First-principles data

KLiCdO2 [C2/m] by GGA-PBEsol -> electron effective mass m* 0.37 mₑ
Br2Cl4Rb2Zr [I4/m] by GGA-PBEsol (remark: doubtful) -> electron effective mass m* 1.81 mₑ